Formula	Case	Theory	Remark	Lowest-energy charge state over the entire GaN bandgap [e]
Ga dangling bond (backed by three N) with Mg in place of the Ga near the interface of Al2SiO5 on GaN(0001)	0.8 Å deep in GaN, interface 1, Ga-face (0001) GaN/Al₂SiO₅	HSE06	one site in one model; shallow levels aren't counted	0.00
Ga-on-Si substitution near the Si₃N₄/polar GaN interfaces	2.8 Å into the amorphous Si3N4 from interface 2, the N face, (000-1), of GaN against Si3N4, at a site bonded to 4 N	r2SCAN	one site in one model; shallow levels aren't counted	-1
O replacing N near the interface between an Al₂O₃ overlayer and GaN(0001)	4.1 Å deep in GaN, interface 1, Ga-face (0001) GaN/Al₂O₃	r2SCAN	one site in one model; shallow levels aren't counted	1